Calculated properties

* ordered Si₀.₅Ge₀.₂₅Sn₀.₂₅ [P3m1]: PBE+rVV10L density of electronic states g(E) within roughly 0.2 eV on either side of the Fermi level 0.199 states/eV per atom
* NbTiGe₂Si₂ [F222]: LAK density of electronic states g(E) within roughly 0.2 eV on either side of the Fermi level 0.263 states/eV per atom
* molybdenum mononitride (MoN) [P6₃/mmc], sheared by +4.5% between the [112̄0] and [11̄00] axes: PBEsol density of electronic states g(E) within roughly 0.2 eV on either side of the Fermi level 0.387 states/eV per atom, ΔE vs. the undeformed cell 13.55 meV per atom, shear stress σs 9.481 GPa
* MnAu₂ [I4/mmm], (001) plane strained biaxially by +1.6%: optB86b-vdW density of electronic states g(E) within roughly 0.2 eV on either side of the Fermi level 0.348 states/eV per atom, avg. Fermi velocity vF 7.513 10⁵ m/s, spin polarization near the Fermi level -9.17 %, maximum spin magnetic moment on a single atom 3.797 μ_B, ΔE vs. the undeformed cell 3.310 meV per atom, mean in-plane stress (negative in compression) 1.980 GPa [measured: unstrained MnAu2 (tetragonal, I4/mmm): ordered moment = 3.04 μB (for Mn, 290 K)]
* Lu₂Sc₂Si₃ [P6̄m2], P = 4 GPa: PW91 density of electronic states g(E) within roughly 0.2 eV on either side of the Fermi level 0.692 states/eV per atom
* vanadium nitride (VN) [P6₃/mmc], (0001) plane strained biaxially by -2%: LDA density of electronic states g(E) within roughly 0.2 eV on either side of the Fermi level 0.358 states/eV per atom, avg. Fermi velocity vF 3.113 10⁵ m/s, ΔE vs. the undeformed cell 14.69 meV per atom, mean in-plane stress (negative in compression) -15.66 GPa
* InGaNSb [P3m1], (0001) plane strained biaxially by -1%: LDA density of electronic states g(E) within roughly 0.2 eV on either side of the Fermi level 0.228 states/eV per atom
* tetragonal tungsten disilicide [I4/mmm], +1% uniaxial deformation along [001]: PBE density of electronic states g(E) within roughly 0.2 eV on either side of the Fermi level 0.092 states/eV per atom
* CdGaGeH [P3m1]: WC density of electronic states g(E) within roughly 0.2 eV on either side of the Fermi level 0.253 states/eV per atom, avg. Fermi velocity vF 9.304 10⁵ m/s
* ZrSnSe₄, free-standing 2D crystal, biaxially strained in plane by -0.8%: LDA density of electronic states g(E) within roughly 0.2 eV on either side of the Fermi level 0.200 states/eV per atom, ΔE vs. the undeformed cell 1.340 meV per atom, avg. in-plane σ2D (tension > 0) -0.629 N/m
* Ba₂Sb [I4/mmm], sheared by +5.4% between the [110] and [001] axes: PBEsol density of electronic states g(E) within roughly 0.2 eV on either side of the Fermi level 0.599 states/eV per atom
* ordered Si₂.₅Ge₁.₅C [I4̄m2], under biaxial strain of +3% in the (001) plane, other dimensions fixed: r2SCAN density of electronic states g(E) within roughly 0.2 eV on either side of the Fermi level 0.068 states/eV per atom